Calculated properties

According to HSE06 hybrid DFT, P on Ge's site next to Y on Ge's site in alpha-quartz GeO2 in P3121 (charge +1, spin 1/2, about C1 symmetry, nucleus: Y with 6 O at 2.04 to 3.00 Å, part of the defect, 2.48 Å from the atom with the most spin) (remark: a lower, rearranged state exists) has a net unpaired spin inside the atomic Voronoi polyhedron of -0.007 electrons, a s-orbital spin population in the atom's PAW sphere of -0.001 electrons, an integrated p spin density inside the atomic PAW sphere of -0.003 electrons and a d-projected spin magnetization within the atom's PAW sphere of -0.008 electrons.

According to DD-PBE0 on HSE06 geometries, a hydrogen–silver defect pair (H_i–Ag_Zn) in OZn (charge +1, spin 1/2, about Cs symmetry, nucleus: Zn with 4 O at 1.96 to 2.01 Å, 3.76 Å from the atom with the most spin) (remark: sensitive to the k-mesh; the isotropic part lacks core polarization) has an isotropic hyperfine coupling constant of ⁶⁷Zn of -4.54 MHz and an axial component (A∥ − A_iso)/2 of the ⁶⁷Zn hyperfine tensor of 1.26 MHz.

At the RPBE//r2SCAN+rVV10 level, the reaction Zr(CO)* + CO(g) → Zr(CO)2* at a top Zr atom (originally bonded to 6 F) on amorphous ZrF4 model (1.39 nm² cell) (remark: not checked against measurements; one site of one small amorphous model) shows a reaction energy of the ligand's uptake of 0.13 eV.

According to binary-encounter-Bethe (BEB) theory on Hartree-Fock orbitals with an ωB97M-V threshold, gaseous SbH2(SiH3) (name: dihydrido(silyl)antimony) (remark: this method missed its lab check) has a total electron ionization (EI) cross-section maximum of 10.1 Å².

According to LAK on r2SCAN geometries, a Zn atom (bonded to 3 O; 2.99 Å from the defect) at an O vacancy with one H 2.8 Å away (charge -1; as H on metal; the missing O was bonded to 1 Ga and 2 Zn; the metals nearest to the vacant site are Zn at 1.5 Å, Ga at 1.6 Å, Zn at 1.9 Å, Zn at 3.2 Å and Zn at 3.5 Å) in amorphous gallium-zinc oxide (1:5 Ga:Zn) (remark: such values missed their lab check; a learned potential made the glass; metals trap two of the electrons, and in HSE06 such forms are almost never as stable as charge +1) has a ⁶⁷Zn NQCC (C_Q) of 57.9 MHz.

According to PBEsol on r2SCAN+rVV10 geometries, a t-ZrO2 (001) slab in vacuum (P42/nmc, 4 cation layers) (indexed on a 3.6 × 3.6 × 5.2 Å cell, with 2 H2O taken up on each face per 26 Å² cell) (remark: not checked against measurements; it may have no barrier to the lower form; only metastable) has a formation energy relative to monoclinic P21/c bulk and gas-phase H2O at 0 K of 56.0 meV per cation.

At the HSE06 on r2SCAN geometries level, an O atom (bonded to 1 In and 2 Ga; 3.05 Å from the defect) at an O vacancy (charge 0; the missing O was bonded to 1 In and 2 Ga; nearest metals Ga at 1.4 Å, In at 1.9 Å, Ga at 2.2 Å, In at 3.6 Å and Ga at 3.7 Å) in amorphous indium-gallium oxide (1:1 In:Ga) (remark: such values missed their lab check; a learned potential made the glass) shows a NQCC C_Q for ¹⁷O of 5.59 MHz.

At the HSE06 hybrid DFT level, erbium substituting for beryllium (ErBe) in wurtzite BeO shows a nearest-neighbour Er–O distance, charge state +1 of 2.03 Å, a distance of the Er atom from the lattice site, charge +1 of 0.05 Å, a nearest-neighbour Er–O distance, charge state 0 of 2.05 Å, a distance of the Er atom from the lattice site, charge 0 of 0.16 Å, a nearest-neighbour Er–O distance, charge state -1 of 2.04 Å and a distance of the Er atom from the lattice site, charge -1 of 0.30 Å.

According to DD-r2SCAN, a tin–carbon defect pair (SnHf–CO) in monoclinic HfO2 (on the O site with 3 Hf neighbours at a mean 2.08 Å, net spin 0 μB at charge +2 and 1 μB at charge +1, in a metastable form at charge +1) (remark: it has rearranged away from the named sites; one charge is never the lowest (negative U)) has a mass-weighted atomic displacement between the relaxed +2 and +1 charge states of 4.25 amu^½ Å and a maximum ionic displacement between the +2 and +1 charge states of 0.40 Å.

At the RPBE//rev-vdW-DF2 level, atomic Rh adsorbed on Rh(111) precovered with 6.0 P per nm² (1.01 nm² cell) (remark: the same calculation in rev-vdW-DF2 missed its lab check on clean surfaces; the surface itself rearranges) shows a formation energy against Rh(s) of -0.01 eV and a weakening of adsorption relative to the clean surface (positive if weaker) of -1.37 eV.

At the r2SCAN meta-GGA level, a Zn atom (bonded to 4 O; 2.63 Å from the defect) at an O vacancy with one H 3.5 Å away (charge -1; as H on metal; the missing O was bonded to 1 In and 3 Zn; the metals nearest to the vacant site are In at 1.6 Å, Zn at 1.9 Å, Zn at 2.6 Å, Zn at 2.6 Å and Zn at 3.0 Å) in amorphous indium-zinc oxide (1:5 In:Zn) (remark: such values missed their lab check; a learned potential made the glass; metals trap two of the electrons, and in HSE06 such forms are almost never as stable as charge +1; includes a lasting rearrangement of the glass) shows a ⁶⁷Zn NQCC (C_Q) of 23.5 MHz and an asymmetry parameter η of the electric field gradient tensor of 0.42.

At the harmonic transition-state theory on rev-vdW-DF2 level, the reaction Ta((CH3)3CN)(N(CH3)2)3* → Ta(N(CH3)2)3* + (CH3)3CN* on N-terminated ε-TaN(10-11) (remark: this method missed its lab check on barriers; a much lower path may exist) shows a log10 of the forward rate coefficient in s⁻¹ at 200 °C of 1.1, a log10 of the forward rate coefficient in s⁻¹ at 300 °C of 3.2, a log10 of the forward rate coefficient in s⁻¹ at 400 °C of 4.7, a log10 of the reverse rate constant in s⁻¹ at 300 °C, per site at unit coverages of -11.5 and a reactive sticking coefficient at 300 °C (log10) of 0.0.

According to rev-vdW-DF2, an adlayer of vtms on Al/Cu-terminated θ-CuAl2(101) (1.41 nm² cell, vtms: vinyltrimethylsilane, SiC5H12) has a Φ(θ = 0.7 nm⁻²) of 4.35 eV, a mean Bader partial charge summed over each adsorbate, at 0.7 adsorbates per square nanometer of -1.28 e, a Φ(θ = 1.4 nm⁻²) of 4.21 eV, a mean Bader partial charge summed over each adsorbate, at 1.4 adsorbates per square nanometer of -1.20 e, a Φ(θ = 2.1 nm⁻²) of 4.13 eV and a mean Bader partial charge summed over each adsorbate, at 2.1 adsorbates per square nanometer of -1.24 e.

According to HSE06 hybrid DFT, a scandium–cadmium defect pair (ScGa–CdGa) in GaN (charge 0, spin 1/2, about Cs symmetry, nucleus: N with 2 Ga at 1.89 Å, 1 Sc at 2.04 Å and 1 Cd at 2.14 Å, 3.49 Å from the atom with the most spin) has an integrated p spin density inside the atomic PAW sphere of 0.047 electrons.

According to TASK on r2SCAN geometries, GaAlAs2 (P-4m2) with Si on 3.12% of the Al sites (3.4×10²⁰ cm⁻³) (ordered alloy, periodic array of neutral dopants, at the undoped r2SCAN lattice, no spin-orbit coupling) (remark: not checked against measurements; the sampled k-points may miss some valleys) has a Fermi level position above the CBM of 0.361 eV.

At the r2SCAN on HSE06 geometries level, Ag on Al's site in alpha-Al2O3 in R-3c (charge +1, spin 1/2, about C1 symmetry, nucleus: Ag with 6 O at 1.96 to 2.12 Å, part of the defect and with the most spin) shows a net unpaired spin inside the atomic Voronoi polyhedron of 0.342 electrons.

At the r2SCAN on HSE06 geometries level, a potassium–germanium defect pair (K_i–Ge_Si) in α-quartz O2Si in P3_221, No. 154 (charge 0, spin 1/2, about C1 symmetry, nucleus: Ge with 4 O at 1.83 to 1.90 Å, part of the defect and with the most spin) (remark: this charge is never the stable one) shows a C_Q(⁷³Ge) of -39.8 MHz and a net unpaired spin inside the atomic Voronoi polyhedron of 0.493 electrons.

According to r2SCAN with semicore states, an O atom (bonded to 3 In and 1 Ga at 1.97 to 2.22 Å) in amorphous 3:2:1 indium-gallium-zinc oxide (defect-free, quenched sample 4) (remark: such values missed their lab check; a learned potential made the glass) has a NQCC C_Q for ¹⁷O of 2.40 MHz.

According to optB88-vdW//rev-vdW-DF2, H2O* → OH* + H* on acac-precovered Ru(0001) (2.5 acac/nm²) (1.59 nm² cell, acac: acetylacetonate) (remark: the same calculation in rev-vdW-DF2 missed its lab check on clean surfaces' barriers) has a barrier height from the adsorbed reactant to the transition state of 1.29 eV and a reverse reaction barrier with respect to separately adsorbed products of 1.37 eV.

At the PBEsol ΔSCF on r2SCAN+rVV10 geometries level, a Si atom (bonded to N and 3 C) of intact adsorbed SiMe3(NMe2) on bare Cu(100) (coverage 0.99 per nm²) (remark: not checked against measurements; the hole is probably overscreened in this small cell) shows a core-level Si 2p3/2 binding-energy shift (relative to Si bonded to N and 3 C in gaseous SiMe3(NMe2), after adding the adsorbate-free surface's work function) of -0.08 eV.

According to TASK on r2SCAN geometries, oxygen-doped AlSb (F-43m) with a dopant concentration of 2.7×10²⁰ atoms/cm³ (1.56% of the antimony replaced) (periodic array of neutral dopants, at the undoped r2SCAN+rVV10 lattice, site symmetry 3m, no spin-orbit coupling) (remark: not checked against measurements) has a doping-induced shift of the lowest majority-spin CBM sublevel of -0.014 eV, a spectral weight of the lowest level arising from conduction-band-edge splitting in the majority-spin channel of 84 %, a shift of the second-lowest majority-spin component of the split CBM relative to the undoped CBM of 0.237 eV and a spectral weight of the second-lowest CBM-derived level (majority spin) of 7 %.

According to transition-state theory with Eckart tunneling on ωB97M-V//ωB97X-D3(BJ), the gas-phase protolysis Pt(CH3)(cod)I + HI → Pt(cod)I2 + CH4 (cod: 1,5-cyclooctadiene) (remark: this method missed its lab check on rates) has a log10 of the per-collision reaction probability at 100 °C in the high-pressure limit of -13.1, a log10 of the per-collision reaction probability at 200 °C in the high-pressure limit of -11.4, a log10 of the per-collision reaction probability at 300 °C in the high-pressure limit of -10.3 and a log10 of the per-collision reaction probability at 400 °C in the high-pressure limit of -9.5.

At the optB88-vdW//rev-vdW-DF2 level, Al(hfac)Cl adsorbed on Al/Cu-terminated η2-CuAl(001) (axes b < c < a) (hfac: hexafluoroacetylacetonate) (remark: the same calculation in rev-vdW-DF2 missed its lab check) shows an E_form (ref. Al(s), HCl(g), H2O(g), CH4(g), HF(g), H2(g)) of 3.42 eV.

At the RPBE//r2SCAN+rVV10 level, the etch step (*Si)(*SiH)2Si• + CF4(g) → (*Si)(*SiH)2SiF + CF3(g) (the dangling bond taking F from CF4) on hydrogen-terminated silicon (110) with one Si-H bond per top-layer atom (1.25 nm² cell) (remark: r2SCAN+rVV10 missed its lab check on barriers; semilocal DFT tends to lower or remove radicals' barriers) shows a forward barrier from the adsorbed state of 1.21 eV, a transition-state energy minus the sum of the isolated reactant energies of 1.26 eV, a transition-state energy relative to the adsorbed products of 1.43 eV and a max(E_later − E_earlier) over all pairs of states on the reaction pathway, desorption included of 1.26 eV.